First-principles data

When a Ba dopant on an Y site (Ba(Y)) in Y3Al5O12 garnet is calculated with HSE06 (remark: a lower state may be missing; the host's gap may be too narrow; not checked against measurements), the transition level above valence band (+1/0) is 0.63 eV, the transition level below conduction band (+1/0) is 5.65 eV, the transition level above valence band (0/-1) is 0.99 eV and the transition level below conduction band (0/-1) is 5.30 eV.
We ran DD-RSH-CAM on interstitial Pt in 1T-HfS2 (P-3m1) (remark: a lower state may be missing; not converged with the cell's size; spin-orbit coupling matters here, and is left out; less sure for a partly filled d or f shell; this method missed its lab check) and found that its transition level above valence band (+3/+2) is 0.53 eV and its transition level below conduction band (+3/+2) is 1.54 eV.
When an interstitial Ti in fluorinated silica glass (SiOF) containing 7% F (mean over cells' lowest sites) is calculated with PBEsol on r2SCAN geometries (remark: not checked against measurements; the glass is a bond-switching model), the transition level above valence band (+3/+2) is 0.42 eV, the transition level above valence band (+2/+1) is 2.25 eV and the transition level above valence band (+1/0) is 4.07 eV.
We ran HSE06 on Y on Hf's site next to interstitial Cu in monoclinic HfO2 (P21/c) (in its lowest form at each charge) (remark: not checked against measurements) and found that its transition level above valence band (+1/0) is 2.73 eV, its pressure coefficient of the transition level's height above the valence band (+1/0) is -11 meV/GPa and its pressure coefficient of the transition level's depth below the conduction band (+1/0) is 12 meV/GPa.
When a complex of a Ta dopant on a Zr site and a Sr dopant on a Zr site (Ta(Zr)–Sr(Zr)) in baddeleyite (ZrO2) (in its lowest form at each charge) is calculated with HSE06 (remark: not checked against measurements), the transition level above valence band (-1/-2) is 4.96 eV, the pressure coefficient of the transition level's height above the valence band (-1/-2) is 10 meV/GPa and the pressure coefficient of the transition level's depth below the conduction band (-1/-2) is -13 meV/GPa.
We ran PBEsol on r2SCAN geometries on an interstitial metal atom, Mn, in a-SiN:H with hydrogen concentration of 20 at.% (mean over cells' lowest sites) (remark: not checked against measurements; the glass is a bond-switching model; the guest binds to a flaw of the glass in some cells) and found that its transition level above valence band (+2/0) is 1.31 eV.
We ran HSE06 on a Sc dopant on a Si site (Sc(Si)) in alpha-quartz SiO2 (remark: not converged with the cell's size; less sure for a partly filled d or f shell; a charge may not be stable; the carriers may be the host's own; the host's gap may be too narrow; not checked against measurements) and found that its transition level above valence band (+3/+2) is 0.30 eV, its transition level above valence band (+2/+1) is 0.36 eV and its transition level below conduction band (+2/+1) is 7.46 eV.
When a complex of a Ge dopant on a Si site and a C dopant on a Si site (Ge(Si)–C(Si)) in beta-Si3N4 (net spin 1 μB at charge +1 and 0 μB at charge 0, in a metastable form at charge 0) is calculated with r2SCAN (remark: this method missed its lab check), the transition level above valence band (+1/0) is 0.14 eV and the transition level below conduction band (+1/0) is 4.85 eV.
We ran HISS on a Ge dopant on a B site (Ge(B)) in zincblende BAs (net spin 0 μB at charge +1 and 1 μB at charge 0) (remark: this method missed its lab check) and found that its transition level above valence band (+1/0) is 2.15 eV and its transition level below conduction band (+1/0) is 0.00 eV.
We ran DD-r2SCAN on a complex of a Zn dopant on a Sn site and a Nb dopant on a Sn site (Zn(Sn)–Nb(Sn)) in tetragonal rutile SnO2 (in its lowest form at each charge) (remark: not checked against measurements) and found that its transition level above valence band (0/-1) is 1.55 eV, its pressure coefficient of the transition level's height above the valence band (0/-1) is -3 meV/GPa and its pressure coefficient of the transition level's depth below the conduction band (0/-1) is 57 meV/GPa.
When a Tc dopant on a Ge site (Tc(Ge)) in rutile GeO2 (net spin 2 μB at charge +1 and 3 μB at charge 0) is calculated with DD-r2SCAN, the transition level above valence band (+1/0) is 1.58 eV and the transition level below conduction band (+1/0) is 3.42 eV.
When a complex of an interstitial F atom and substitutional Bi (F(i)–Bi(Si)) in c-Si (in its lowest form at each charge) is calculated with DD-r2SCAN (remark: the pair may not be bound), the transition level above valence band (+2/0) is 0.08 eV, the pressure coefficient of the transition level's height above the valence band (+2/0) is -19 meV/GPa and the pressure coefficient of the transition level's depth below the conduction band (+2/0) is 2 meV/GPa.
We ran rev-vdW-DF2 on an adatom of Ti on free-standing monolayer WSe2 (2H) under 2% biaxial compression (remark: the same atoms are lower as another defect; such values missed their lab check) and found that its transition level above valence band (+1/0) is 0.67 eV, its transition level below conduction band (+1/0) is 0.87 eV, its transition level relative to the vacuum level (+1/0) is -4.56 eV, its transition level above valence band (0/-1) is 1.63 eV, its transition level below conduction band (0/-1) is -0.08 eV and its transition level relative to the vacuum level (0/-1) is -3.61 eV.
When substitutional Zn on the S site in freestanding 2H-MoS2 monolayer is calculated with rev-vdW-DF2 (remark: such values missed their lab check), the transition level above valence band (+1/0) is 0.28 eV, the transition level below conduction band (+1/0) is 1.45 eV, the transition level relative to the vacuum level (+1/0) is -5.88 eV, the transition level above valence band (0/-1) is 1.40 eV, the transition level below conduction band (0/-1) is 0.33 eV and the transition level relative to the vacuum level (0/-1) is -4.76 eV.
When a S-on-Zn antisite defect (S(Zn)) in zincblende ZnS (F-43m, No. 216) (net spin 0 μB at charge 0 and 1 μB at charge -1) is calculated with r2SCAN (remark: this method missed its lab check), the transition level above valence band (0/-1) is 1.49 eV and the transition level below conduction band (0/-1) is 1.22 eV.
We ran DD-r2SCAN on a complex of the Ga self-interstitial and a Ca dopant on a Ga site (Ga(i)–Ca(Ga)) in beta-Ga2O3 (C2/m, No. 12) (in its lowest form at each charge) (remark: not checked against measurements) and found that its transition level above valence band (+2/0) is 4.89 eV, its pressure coefficient of the transition level's height above the valence band (+2/0) is 41 meV/GPa and its pressure coefficient of the transition level's depth below the conduction band (+2/0) is 4 meV/GPa.
When an Sn atom dissolved interstitially in amorphous SiBCN with 8% H content (mean over cells' lowest sites) is calculated with PBEsol on r2SCAN geometries (remark: not checked against measurements; the glass is a bond-switching model; the guest binds to a flaw of the glass in some cells; this method may prefer other sites; a charge between them is left out, as it didn't stay on the guest), the transition level above valence band (+2/0) is 0.40 eV.
When Pt on Mg's site in MgO (Fm-3m) (net spin 1 μB at charge -1 and 0 μB at charge -2) is calculated with HSE06, the transition level above valence band (-1/-2) is 5.50 eV and the transition level below conduction band (-1/-2) is 1.04 eV.
When a complex of an Al vacancy and a Zn dopant on an Al site (V(Al)–Zn(Al)) in wurtzite AlN (net spin 3 μB at charge -1 and 2 μB at charge -2) is calculated with r2SCAN (remark: the spin is unsure; the pair isn't bound at some charges; this method missed its lab check), the transition level above valence band (-1/-2) is 1.81 eV and the transition level below conduction band (-1/-2) is 3.09 eV.
We ran DD-r2SCAN on a complex of a W dopant on a Hf site and a Sc dopant on a Hf site (W(Hf)–Sc(Hf)) in HfZrO4 (Pc, No. 7) (an ordered alloy, in its lowest form at each charge) (remark: not checked against measurements) and found that its transition level above valence band (0/-1) is 3.92 eV, its pressure coefficient of the transition level's height above the valence band (0/-1) is 15 meV/GPa and its pressure coefficient of the transition level's depth below the conduction band (0/-1) is -2 meV/GPa.
We ran G₀W₀@r2SCAN + r2SCAN+rVV10 relaxation energies on a Zr dopant on an Al site (Zr(Al)) in GaAlSb2 (P-4m2, No. 115) (an ordered alloy) (remark: spin-orbit coupling matters here, and is left out; less sure for a partly filled d or f shell; not converged with the cell's size; not checked against measurements) and found that its transition level above valence band (+1/0) is 0.82 eV.
We ran HSE06 on a complex of the O self-interstitial and a W dopant on an In site (O(i)–W(In)) in InGaZnO4 (P2/m, No. 10) (with its cations ordered, on the In site with 6 O neighbours at a mean 2.19 Å, net spin 1 μB at charge +2 and 0 μB at charge +1, in a metastable form at charge +2) (remark: one charge is never the lowest (negative U)) and found that its transition level above valence band (+2/+1) is 0.51 eV and its transition level below conduction band (+2/+1) is 2.51 eV.
When an interstitial Pt atom (Pt(i)) in zincblende ZnSe is calculated with G₀W₀@r2SCAN + r2SCAN relaxation energies (remark: a lower state may be missing; spin-orbit coupling matters here, and is left out; less sure for a partly filled d or f shell; the host's gap may be too narrow; not converged with the cell's size; not checked against measurements), the transition level above valence band (+1/0) is 0.80 eV.
We ran HISS on a complex of the C self-interstitial and a Mg dopant on a Si site (C(i)–Mg(Si)) in 4H-SiC (on the quasi-cubic site of Si, net spin 0 μB at charge +2 and 1 μB at charge +1, in a metastable form at charge +1) (remark: the same atoms are lower as another defect; this method missed its lab check) and found that its transition level above valence band (+2/+1) is 1.23 eV and its transition level below conduction band (+2/+1) is 2.45 eV.